At the PBE level, a film with its surfaces parallel to the (11-20) planes of NbB2 (about 9 Å thick, with Hf for the outermost Nb) shows a D(E) averaged from about 0.2 eV below to about 0.2 eV above EF of 0.138 states/eV per atom.

At the LDA level, the (11-20) face of L11 CoPt (8.0 Å film) shows a D(E) averaged from about 0.2 eV below to about 0.2 eV above EF of 1.358 states/eV per atom, a DOS spin polarization near EF of -62.89 % and a maximum local spin moment of 1.995 μ_B.

According to PBEsol, the (11-20) face of ZrTaC2 in R-3m (4.8 Å film) has a D(E) averaged from about 0.2 eV below to about 0.2 eV above EF of 0.485 states/eV per atom.

According to PBEsol, the (001) face of LaIrSi-type BaPtAs (10.1 Å film) has a D(E) averaged from about 0.2 eV below to about 0.2 eV above EF of 0.432 states/eV per atom.

According to PBEsol, MnFePtNi in R3m (remark: not the ground state) has a D(E) averaged from about 0.2 eV below to about 0.2 eV above EF of 1.044 states/eV per atom, a mean Fermi velocity ⟨vF⟩ of 2.884 10⁵ m/s, a DOS spin polarization near EF of -2.79 % and a maximum local spin moment of 3.083 μ_B.

At the r2SCAN level, the (100) face of YCu2 in Imma (4.2 Å film) shows a D(E) averaged from about 0.2 eV below to about 0.2 eV above EF of 0.863 states/eV per atom.

According to r2SCAN+rVV10, TiSSe in R3m (remark: doubtful) has a D(E) averaged from about 0.2 eV below to about 0.2 eV above EF of 0.172 states/eV per atom.

According to vdW-DF2, the (001) face of TiTa2Si6 in C222 (6.6 Å film) has a D(E) averaged from about 0.2 eV below to about 0.2 eV above EF of 0.963 states/eV per atom.

At the PBEsol level, the (010) face of TiNbSi4 in Amm2 (3.5 Å film) shows a D(E) averaged from about 0.2 eV below to about 0.2 eV above EF of 0.986 states/eV per atom.

According to PBEsol, the (100) surface of PtPd in C2/m (9.1 Å film) has a D(E) averaged from about 0.2 eV below to about 0.2 eV above EF of 2.167 states/eV per atom.

At the PBE level, the (0001) face of C40 TaSi2 (11.0 Å film) shows a D(E) averaged from about 0.2 eV below to about 0.2 eV above EF of 0.741 states/eV per atom.

According to PBEsol, the (100) face of MnFe6 in C2/m (13.3 Å film) has a D(E) averaged from about 0.2 eV below to about 0.2 eV above EF of 1.063 states/eV per atom, a DOS spin polarization near EF of 23.99 % and a maximum local spin moment of 2.917 μ_B.

At the r2SCAN level, the (0001) face of ordered W0.75Mo0.25 in R-3m (4.6 Å film) (remark: doubtful) shows a D(E) averaged from about 0.2 eV below to about 0.2 eV above EF of 0.592 states/eV per atom.

At the PBEsol level, the (110) face of PdNi3 in Pmmm (6.2 Å film) shows a D(E) averaged from about 0.2 eV below to about 0.2 eV above EF of 1.786 states/eV per atom, a DOS spin polarization near EF of -83.57 % and a maximum local spin moment of 0.838 μ_B.

At the LDA level, the (001) face of MoPt in Pmma (9.8 Å film) shows a D(E) averaged from about 0.2 eV below to about 0.2 eV above EF of 0.872 states/eV per atom.

At the PBEsol level, the (11-20) face of LaAuGe in P6_3mc (9.0 Å film) (remark: doubtful) shows a D(E) averaged from about 0.2 eV below to about 0.2 eV above EF of 0.301 states/eV per atom.

At the r2SCAN+rVV10 level, a nanosheet of Ti2CTe2 in I4/mmm (3 layers) shows a D(E) averaged from about 0.2 eV below to about 0.2 eV above EF of 0.760 states/eV per atom.

According to PBE+D3(BJ), La2CdSi in Amm2 has a D(E) averaged from about 0.2 eV below to about 0.2 eV above EF of 1.079 states/eV per atom and a mean Fermi velocity ⟨vF⟩ of 2.000 10⁵ m/s.

At the PBE level, the (100) face of Ru5Ni in Pmn2_1 (6.8 Å film) shows a D(E) averaged from about 0.2 eV below to about 0.2 eV above EF of 1.473 states/eV per atom.

At the PBE level, the (0001) face of omega-phase Zr (14.5 Å film) shows a D(E) averaged from about 0.2 eV below to about 0.2 eV above EF of 1.080 states/eV per atom.

At the PBEsol level, the (111) face of L12 MgAg3 (7.1 Å film) shows a D(E) averaged from about 0.2 eV below to about 0.2 eV above EF of 0.448 states/eV per atom.

According to PBE, TaWGe2Si2 in Amm2 has a D(E) averaged from about 0.2 eV below to about 0.2 eV above EF of 0.251 states/eV per atom.

At the PBE level, the (001) face of ZrAs2 in Pnma (18.2 Å film) (remark: doubtful) shows a D(E) averaged from about 0.2 eV below to about 0.2 eV above EF of 0.095 states/eV per atom.

At the revPBE level, the (110) face of CsCl-type CoFe (8.0 Å film) shows a D(E) averaged from about 0.2 eV below to about 0.2 eV above EF of 0.618 states/eV per atom, a DOS spin polarization near EF of -60.28 % and a maximum local spin moment of 2.901 μ_B.